DFT results

According to r2SCAN+rVV10, the Ti5Si4(100)/BaO2H2(011) interface has a minimum distance across the interface d_min of 1.94 Å and an interface dipole of 2.07 eV.
At the r2SCAN+rVV10 level, the Pt(100)/Sr2ZnN2(001) interface shows a minimum distance across the interface d_min of 2.11 Å and an interface dipole of 4.53 eV.
At the r2SCAN+rVV10 level, Pm-3m PrHg(110) on Ia-3 Dy2O3(110) shows a minimum distance across the interface d_min of 2.37 Å and an interface dipole of 1.84 eV.
According to r2SCAN+rVV10, Fm-3m Au(111) on I41/a CaWO4(112) has a minimum distance across the interface d_min of 2.32 Å and an interface dipole of 0.254 eV.
At the r2SCAN+rVV10 level, Pm-3m VIr3(100) on I-4 ZnGa2Se4(100) shows a minimum distance across the interface d_min of 2.42 Å and an interface dipole of -0.435 eV.
At the r2SCAN+rVV10 level, the Pt(100)/CrN(100) interface shows a minimum distance across the interface d_min of 2.09 Å and an interface dipole of 2.09 eV.
According to r2SCAN+rVV10, the Mg(0001)/hexagonal CdS(0001)A interface has a minimum distance across the interface d_min of 2.43 Å and an interface dipole of -0.754 eV.
At the r2SCAN+rVV10 level, the BiTi8O7(010)/SrNb2O6(011) interface shows a minimum distance across the interface d_min of 1.98 Å and an interface dipole of 1.64 eV.
At the r2SCAN+rVV10 level, the TiN(100)/Be2C(111) interface shows a minimum distance across the interface d_min of 1.89 Å and an interface dipole of -0.456 eV.
According to r2SCAN+rVV10, the Zr2Ni(101)/PbSe(110) interface has a minimum distance across the interface d_min of 2.39 Å and an interface dipole of -0.527 eV.
According to r2SCAN+rVV10, Pm-3m HoTl(111) on P21/c ZrO2(110) has a minimum distance across the interface d_min of 2.17 Å and an interface dipole of 0.576 eV.
At the r2SCAN+rVV10 level, the Ti2N(210)/SrGeTeO6(11-20) interface shows a minimum distance across the interface d_min of 1.90 Å and an interface dipole of -0.899 eV.
According to r2SCAN+rVV10, the Pa(101)/CrN(100) interface has a minimum distance across the interface d_min of 2.35 Å and an interface dipole of -0.120 eV.
According to r2SCAN+rVV10, the Nb2AlC(0001)/GaGeTe(0001) interface has a minimum distance across the interface d_min of 2.75 Å and an interface dipole of 0.604 eV.
According to r2SCAN+rVV10, the Fe(110)/KNbO3(010) interface has a minimum distance across the interface d_min of 1.91 Å and an interface dipole of 0.763 eV.
At the r2SCAN+rVV10 level, the TiAl3(001)/Cu3NbS4(100) interface shows a minimum distance across the interface d_min of 2.48 Å and an interface dipole of -0.640 eV.